crystal	space group	case	theory	remark	result
Al2GaAs2P	Cm, monoclinic	(010)-oriented surface, 10.0 Å film	MS2	-	E_vac − E_VBM 5.60 eV
BaSi2	I41/amd, tetragonal	(110)-oriented surface, 6.6 Å film	r2SCAN+rVV10	-	work function Φ 3.11 eV
ZrHfB4	Immm, orthorhombic	-	GGA-PBEsol	-	DOS near E_F (about ±0.4 eV) 0.095 states/eV per atom
Ru2NbTi	Fm-3m, cubic	(110)-oriented surface, 8.7 Å film	GGA-PBEsol	-	surface energy 2.38 J/m2
Ba5Sr3Zn4S12	Pm	-	GGA-PBE	-	avg. distance from Sr to its 7 NNs 3.122 Å; avg. distance from Ba to its 7 NNs 3.223 Å
Fe8W3Ti	P3m1, trigonal	-	r²SCAN	doubtful: it includes the strain energy of another functional's geometry	E_f 0.36 eV atom⁻¹
Ga3YN4	P3m1, trigonal	Ge_N (site 1 of 4), 6.25% Ge	GGA-PBEsol	-	total spin moment m_s of the cell 1.06 Bohr magnetons; maximum spin magnetic moment on a single atom 0.304 Bohr magnetons
AlZnMg14	Amm2, orthorhombic	V_Mg^0 (site 5 of 7), 32-atom cell	GGA-PBE	-	DOS near E_F (about ±0.4 eV) 0.412 states/eV per atom